Calculated properties

crystal & symmetry & functional & atomic volume [Å³/atom] \\
\hline
ordered Ta$_2$Al$_{0.5}$Ga$_{0.5}$ & I422 & PET-MAD-S 1.6 (machine-learned potential) & 16.8 \\